DFT results

Calculations on the reaction RhCp(CO)2* + O* → Rh(CO)2* + cyclo[CH(O)CHCHCHCH]* on Rh(211) with harmonic transition-state theory on r2SCAN+rVV10//rev-vdW-DF2 (remark: the same calculation in rev-vdW-DF2 missed its lab check on barriers; a bond is so stretched that an adsorbate may be little more than its pieces; the barrier may be far too high, as the path may not begin at the reactant's lowest pose; the slab's lower magnetic state isn't used) yield a log10(k_f/s⁻¹) at 200 °C, per site at unit coverages of -7.9, a log10(k_f/s⁻¹) at 300 °C, per site at unit coverages of -4.3 and a log10(k_f/s⁻¹) at 400 °C, per site at unit coverages of -1.7.